First-principles data

When CdRuBa2N (space group No. 123) is calculated with SevenNet-0 (machine-learned potential), the energy of formation is -0.29 eV per atom. We ran r2SCAN+D3(BJ) on LuYCl2Br4 (space group No. 5) (-0.75% biaxial strain in the (001) plane) and found that its energy relative to the unstrained cell is 0.637 meV/atom and its mean in-plane stress, positive in tension is -0.324 GPa.